Calculated properties

Task: estimate the DFT (LDA) result for CaMgSi in Pnma (remark: doubtful: it includes the strain energy of another functional's geometry).
Answer: ΔHf -0.49 eV atom⁻¹

Task: estimate the SCAN result for hexagonal BaAs₂ in P6/mmm, #191 (remark: doubtful: it includes the strain energy of another functional's geometry).
Answer: ΔHf -0.89 eV atom⁻¹

Q: What does DFT-PBE give for TaNbAsP in Pmm2 (1 + 1 superlattice)?
A: The ΔHf is -0.79 eV atom⁻¹.

Q: What does PET-OMAD-S (machine-learned potential) give for trigonal BaSrPt₂As₂ in P-3m1, #164 (superlattice, 1/1 stacking)?
A: The ΔHf is -0.96 eV atom⁻¹.